First-principles data

With MACE-MPA-0 (machine-learned potential), we obtain for Ge3O8Si (space group Cmmm) an average volume per atom of 9 Å³/atom.